DFT results

| Crystal | Symmetry | System | Method | e²qQ/h for ⁶⁹Ga [MHz] | Spin density integrated over the atom's Voronoi cell [electrons] |
|---|---|---|---|---|---|
| wurtzite GaN | P63mc | Zn on Ga's site, charge 0, spin 1/2, about Cs symmetry, nucleus: Ga with 4 N at 1.93 to 1.95 Å, 1.94 Å from the atom with the most spin, mean of 2 alike | r2SCAN on HSE06 geometries | 7.00 | -0.003 |